Computed values

Calculations on ZrO2 in the tetragonal P42/nmc structure with La replacing 6.25% of the cations, charge-balanced by vacancies on 1.56% of the O sites (clamped to the polar phase's (111) plane at +2% biaxial strain, in its own lowest orientation, one quasi-random Zr30La2O63 cell) with GGA-PBEsol (remark: not checked against measurements; the tetragonal cell is distorted, and is tetragonal only on average) yield a smallest pseudocubic lattice constant of 5.131 Å, an intermediate pseudocubic lattice constant of 5.155 Å and a longest pseudocubic axis of 5.241 Å.

Calculations on the gas-phase reaction TeEt2 + HF → TeEtF + C2H6 with transition-state theory on r2SCAN-D4//PBE0-D3(BJ) (remark: not checked against measurements; the barrier from the reactants' complex may be much higher) yield a decadic logarithm of the rate per molecule (s⁻¹) at T = 200 °C with 100 Pa of the co-reactant of -17.8, a decadic logarithm of the rate per molecule (s⁻¹) at T = 300 °C with 100 Pa of the co-reactant of -14.1 and a decadic logarithm of the rate per molecule (s⁻¹) at T = 400 °C with 100 Pa of the co-reactant of -11.5.

With GGA-PBEsol, we obtain for SrTiO3 (perovskite, 4 f.u. cell, 1 Ba in place of Sr) ((111) film at 0% biaxial strain, space group Pm, pseudocubic axes a ≤ b ≤ c) (remark: not checked against measurements; for one orientation of the dopants) a unit-cell edge length a of 3.912 Å, a lattice constant b of 3.921 Å, a lattice constant c of 3.921 Å, a cell volume per formula unit of 60.13 Å3, a mean angle subtended at a shared anion by adjacent octahedral cations of 174.7 degrees and a max. cell-angle deviation from 90° of 0.1 degrees.

With ωB97M-V//r2SCAN+rVV10, we obtain for HCOOH adsorbed on β-Si3N4(0001) with 6.0 NH2 and 6.0 NH per nm² (coverage 0.67 per nm², intact) (remark: not checked against measurements) an adsorption energy, negative when adsorption is favourable of -0.65 eV.

Calculations on AlBr/γ-TiAl(110) (Al-terminated) with rev-vdW-DF2 yield a shortest interfacial Al–Ti bond, adsorbate Al to surface Ti of 2.54 Å, a shortest bond from adsorbate Al to surface Al of 2.83 Å and an Al–Br bond length in the adsorbate of 2.28 Å.

With B2GP-PLYP-D3(BJ)//ωB97X-D3(BJ), we obtain for the gas-phase dissociative ionization e⁻ + GaH3(py) → GaH2(py)⁺ + H + 2 e⁻ (py: pyridine) (remark: not checked against measurements) a thermochemical reaction threshold ΔE(0 K) of 8.43 eV.

Calculations on zb-GaN:Sc with Sc on 50% of cation sites (stress-free, one quasi-random Ga24Sc24N48 cell) with r²SCAN (remark: not checked against measurements) yield an energy relative to the wurtzite phase of 96.1 meV per formula unit.

Calculations on tantalum replacing molybdenum at the 71-degree mixed (1/2)⟨111⟩ dislocation in Mo (#229) (Burgers vector 1/2⟨111⟩, line along ⟨111⟩, glide plane (110), one defect per 8.1 Å of line) with RPBE on PBEsol geometries (remark: the same calculation in r2SCAN missed its lab check in other metals) yield a defect–dislocation interaction energy, with attraction counted as positive of 0.17 eV.

With rev-vdW-DF2//r2SCAN+rVV10, we obtain for a neutral In atom on Ga's site in clean GaN(0001)-2×2 with Ga adatoms, strained by +3.0% in its plane (1.11 nm² cell) (remark: r2SCAN+rVV10 missed its lab check) a segregation energy from the fifth atomic layer to an adatom's place (negative if favourable) of -1.01 eV, a segregation energy from the fifth atomic layer to the top atomic layer (a site that bears an adatom) (negative if favourable) of -0.70 eV, a segregation energy from the fifth atomic layer to the top atomic layer (a threefold site) (negative if favourable) of -0.41 eV and a segregation energy from the fifth to the third atomic layer (negative if favorable) of 0.00 eV.

Calculations on NH3(ad) → NH2(ad) + H(ad) on Cp/Rh(111) (Cp precoverage 1.3 × 10¹⁴ cm⁻²) (1.57 nm² cell) with rev-vdW-DF2 (remark: this method missed its lab check on clean surfaces' barriers) yield a reaction barrier measured from the adsorbed reactant of 1.31 eV, a transition-state energy relative to the separately adsorbed products of 1.26 eV and a transition-state level on the energy profile, with the gas-phase reactant as zero of 0.34 eV.

With r2SCAN+rVV10, we obtain for a Cl atom (in Cl3MoO; bonded to Mo; accepting an H bond from O; one of 3 alike) of the adsorbed product of the step O-H* + MoOCl4 → O-MoOCl3* + HCl on hydroxylated α-Al2O3(0001) (15.3 bridging OH/nm²) (coverage 0.73 per nm²) (remark: the product may have lower forms) a Cl–Mo bond length of 2.44 Å, a H···acceptor distance of the hydrogen bond accepted from O of 2.23 Å and a vertical distance above the highest heavy atom of the adsorbate-free surface of 2.5 Å.

Calculations on an O atom (bonded to 2 In and 2 Zn; 2.75 Å from the defect) at interstitial H (charge -1; as H on metal; nearest metals In at 1.9 Å, In at 1.9 Å, In at 2.8 Å, Zn at 3.0 Å and Zn at 3.2 Å) in amorphous 5:1:6 indium-gallium-zinc oxide with LAK on r2SCAN geometries (remark: such values missed their lab check; a learned potential made the glass; usually not the lowest form at this charge; the sign means little, as η is near 1) yield an electric quadrupole coupling constant C_Q of the O-17 nucleus of 0.83 MHz.

Calculations on an isolated pair of neutral Se and Te atoms (lowest electronic state found) with scalar-relativistic r2SCAN yield an energy gap between the two lowest electronic configurations found at 0.3 Å of 0.24 eV, an energy gap between the two lowest electronic configurations found at 0.35 Å of 0.05 eV, an energy gap between the two lowest electronic configurations found at 0.4 Å of 0.09 eV, an energy gap between the two lowest electronic configurations found at 0.45 Å of 0.03 eV, an energy gap between the two lowest electronic configurations found at 0.5 Å of 0.02 eV and an energy gap between the two lowest electronic configurations found at 0.6 Å of 0.07 eV.

Calculations on one CH4 molecule in normal-density SiO2 continuous random network generated by bond switching (at one cell's bottleneck, in a ring of 10 Si and 10 O atoms, centred 2.54 Å from the nearest atom of the undisturbed glass, closest contact H to O 2.16 Å, at the transition state) with r2SCAN+rVV10 (remark: the glass is a bond-switching model) yield a net molecular charge (Bader) of 0.01 e, a greatest distance between bonded atoms of the molecule of 1.089 Å, a max. atomic displ. (host atoms) of 0.26 Å and a distortion energy of the glass matrix of 0.23 eV.

With r2SCAN ΔSCF on HSE06 geometries, we obtain for an O atom (bonded to 3 Al at 1.73 to 1.89 Å; 1.8 Å from the defect's centre; 3.1 Å into the amorphous Al2O3 from the interface) at an O vacancy (charge +2; 1.9 Å into the amorphous Al2O3 from the interface) in a stack of HfO2 on Al2O3 (both amorphous) (remark: atoms' shifts narrowly missed their lab check; one small model of the interface; includes a wider rearrangement of the stack; the band offset between the layers probably has the wrong sign) an O 1s binding energy shift relative to the average inside the defect-free amorphous HfO2 of 1.48 eV.

With r2SCAN+rVV10, we obtain for a Pca2_1 Hf0.5Zr0.5O2 (001) slab in vacuum (6 cation layers) (polar axis c, Hf and Zr in alternate planes, with 1 × (NH2⁻ added on the positive face and H⁺ added on the negative face) per 26 Å² cell) (remark: not checked against measurements) a mean length of the bonds from NH2 to its 2 coordinating metal ions at the positive polar termination of 2.35 Å, a mean atoms-in-molecules (AIM) charge of NH2 shared by 2 cations on the positively poled face of -0.65 e, a mean M–(μ_2-O) bond distance on the face with positive bound charge of 1.99 Å, a mean Bader charge q_B of μ_2-O at the surface on the positive side of the polarization of -1.29 e, a mean M–(μ_4-O) bond distance on the face with positive bound charge of 2.19 Å and a mean Bader charge q_B of μ_4-O at the surface on the positive side of the polarization of -1.35 e.